compound & space group & case & theory & work function φ [eV] \\
\hline
Sr$_3$Al$_{10}$Si$_2$ (110) surface & C2/m & - & r²SCAN & 3.52 \\
xifengite (Fe$_5$Si$_3$) & - & (10$\bar{1}$2)-oriented surface & r²SCAN & 4.69 \\
LaAgSb$_2$ (103) surface & P4/nmm & - & r2SCAN+rVV10 & 4.04 \\
PtAuSe4 & P2/m & (001) surface & r2SCAN+D4 & 5.34 \\
Ti$_2$TcFe (111) surface & P4/mmm & - & r²SCAN & 4.01 \\
Ti$_3$Ge$_2$N$_2$ (10$\bar{1}$2) surface & P$\bar{3}$m1 & - & r²SCAN & 3.44 \\
Hf$_{12}$N$_{13}$ (31$\bar{4}$2) surface & R$\bar{3}$ & - & r²SCAN & 2.10 \\
tetragonal Mo$_2$B (312) surface & - & - & r²SCAN & 4.35 \\
ScFe (110) surface & Pm$\bar{3}$m & - & r²SCAN & 3.64 \\
Pb3Ir2Te3 & R-3 & (10-11) surface & r2SCAN+rVV10 & 4.53 \\
TaOsB (110) surface & Pnma & - & r²SCAN & 4.44 \\
Li$_3$Ta$_8$Ir$_8$Al$_3$Sn$_3$Ge$_2$ (11$\bar{2}$0) surface & R3m & - & r²SCAN & 3.82 \\
NaTi$_{12}$B$_6$N$_6$S$_6$ (0001) surface & P$\bar{6}$2m & - & r²SCAN & 2.01 \\
TiPt$_8$ (110) surface & I4/mmm & - & r²SCAN & 5.39 \\
Ni$_5$AlSi (102) surface & P4/mmm & - & r²SCAN & 4.60 \\
Ho$_2$Ge$_2$O$_7$ (211) surface & Fd$\bar{3}$m & - & r²SCAN & 5.13 \\
KMo$_3$Se$_3$ (21$\bar{3}$0) surface & P6$_3$/m & - & r2SCAN+rVV10 & 3.77 \\
OsInGa$_2$ (221) surface & P4$_2$/mnm & - & r2SCAN+rVV10 & 4.58 \\
Pt$_2$Ge (02$\bar{2}$1) surface & P$\bar{3}$ & - & r²SCAN & 5.11 \\
Zr$_2$NiP$_2$ (10$\bar{1}$4) surface & P6$_3$/mmc & without spin polarization & r²SCAN & 3.95 \\
Ru$_2$Ga$_2$Al (001) surface & I4/mmm & - & r²SCAN & 3.50 \\
CaTbPd$_2$P$_2$ (0001) surface & P6$_3$/mmc & - & r²SCAN & 1.56 \\
Y$_2$ZrC$_2$ (0001) surface & P$\bar{3}$m1 & - & r2SCAN+rVV10 & 3.66 \\
CoP (011) surface & Pnma & - & r²SCAN & 5.23 \\